First-principles data

| Compound | Symmetry | Case | observed | Functional | Theoretical VBM–CBM gap [eV] |
|---|---|---|---|---|---|
| I1 La1 Na2 O6 | P21, No. 4 | - | - | PBE | 2.49 |
| Ca4 P2 Te1 | R-3m, No. 166 | - | - | HSE06 | 2.13 |
| SnBr2 | Pnma | - | band gap 3.4 eV | HSE06 | 3.07 |
| Ge1 Sb1 Te1 | P3m1, No. 156 | - | - | HSE06 | 0.24 |
| In2 S1 Te1 | R3m, No. 160 | start: r²SCAN | - | GW (G0W0 from r2SCAN) | 1.08 |
| Hf2 O6 Te1 | P21, No. 4 | - | - | DD-r2SCANH with spin-orbit coupling | 5.59 |
| RbFeF4 | P4/mmm | - | - | r2SCAN | 2.43 |
| CsZnSb (cesium zinc antimonide) | P63/mmc, No. 194 | - | - | HSE06 | 1.14 |